Compound  Symmetry  Case  Method  Remark  ¹⁷⁷Hf principal hyperfine coupling constant (smallest in magnitude) [MHz]  Intermediate-magnitude principal value of the ¹⁷⁷Hf hyperfine tensor [MHz]  ¹⁷⁷Hf A-tensor eigenvalue of largest magnitude [MHz]
monoclinic HfO2  P21/c  F replacing O adjacent to Y replacing Hf, charge -1, spin 1/2, on the O site with 3 Hf at a mean 2.08 Å, about C1 symmetry, nucleus: Hf with 7 O at 2.07 to 2.25 Å, 3.19 Å from the atom with the most spin  hybrid DFT (HSE06)  hardly checked against measurements for such a metal; the orbital term is left out, and may be large; the isotropic part lacks core polarization  -6.67  -23.7  -25.9